Calculated properties

When the reaction Ru(Me-amd)2(CO)2* → Ru(CH3NC(CH3)NCH2)(Me-amd)(CO)2* + H* on Ru(0001) precovered with 5.0 H per nm² (1.59 nm² cell, Me-amd: N,N'-dimethylacetamidinate) is calculated with harmonic transition-state theory on RPBE//rev-vdW-DF2 (remark: the search may have missed a lower arrangement of the layer; may be too fast, as any rise to the separated fragments isn't counted), the log10 of the forward rate constant in s⁻¹ (200 °C) is 7.6, the log10 of the forward rate constant in s⁻¹ (300 °C) is 8.7, the log10 of the forward rate constant in s⁻¹ (400 °C) is 9.4 and the log10 of the reaction probability per collision from the gas (300 °C, if the layer doesn't block it) is -14.6.

We ran harmonic transition-state theory on optB88-vdW//rev-vdW-DF2 on the reaction Ir(EtCp)(cod)* → Ir(cyclo[CCH2CH2CHCHCH2CH2CH])(EtCp)* + H* on Si-terminated IrSi(011) (axes b < a < c) (cod: 1,5-cyclooctadiene) (remark: the same calculation in rev-vdW-DF2 missed its lab check on barriers; the barrier may be too low, as DFT didn't follow the whole path; the barrier may be far too high, as the path may not begin at the reactant's lowest pose) and found that its log10 of the forward rate constant in s⁻¹ (200 °C) is 9.7, its log10 of the forward rate constant in s⁻¹ (300 °C) is 10.3, its log10 of the forward rate constant in s⁻¹ (400 °C) is 10.7, its log10 of the backward rate constant in s⁻¹ (300 °C, per site at unit coverages) is 5.4 and its log10 of the reaction probability per collision from the gas (300 °C) is 0.0.